First-principles data

structural model 2 of GeO$_{2}$ on (001)-oriented Ge, model's 8 Ge atoms bonded to two Ge and two O in the Ge in a stack; PBEsol on HSE06 geometries (remark: atoms' shifts narrowly missed their lab check; one small model of the interface); average initial-state Ge 2p core-level shift relative to the mean binding energy inside the germanium 0.14 eV; minimum initial-state Ge 2p core-level shift relative to the mean line inside the Ge -0.11 eV; max. initial-state Ge 2p BE shift (vs. mean BE in the Ge interior) 0.29 eV